r2SCAN-D4/SMD//B3LYP-D4 run on NH3-assisted hydrolysis of the Si–Si bond in the silicon cluster model Si(SiH3)2F-SiH3 in aqueous solution, explicit solvation by 3 further H2O, 1 mol dm⁻³ etchant, by an associative mechanism (remark: this method missed its lab check; in ωB97M-V/SMD it lies below a neighboring minimum, so is no barrier from that side) finished: ΔG(separated reactants → H-transfer TS3) at 25 °C = 33.8 kJ/mol
r2SCAN-D4/SMD//B3LYP-D4 run on breaking of the Si-N bond in a cluster model of SiCN, SiF3-NHSi(CH3)3, on reaction with OH⁻ in the aqueous phase, explicit solvation by 3 further H2O, 1 mol dm⁻³ etchant, by an associative mechanism (remark: this method missed its lab check; in ωB97M-V/SMD it lies below a neighboring minimum, so is no barrier from that side) finished: ΔG(separated reactants → H-transfer TS3) at 25 °C = -30.4 kJ/mol